Calculated properties

Crystal  Symmetry  Theory  Incompressibility [GPa]
Fe2CoGe  F-43m, no. 216  r²SCAN  179
Pr4Mn8GeSi3C4  Pmm2  r²SCAN  94